Within r²SCAN+rVV10, the Zr_As defect in monoclinic As2Se3 (C2/m) (at the 4i position with 6 Se nearest neighbours at 2.68 Å on average) is found to have a nearest-neighbour Zr–Se distance, charge state +1 of 2.63 Å, a distance of the Zr atom from the lattice site, charge +1 of 0.10 Å, a nearest-neighbour Zr–Se distance, charge state -1 of 2.59 Å and a distance of the Zr atom from the lattice site, charge -1 of 0.13 Å.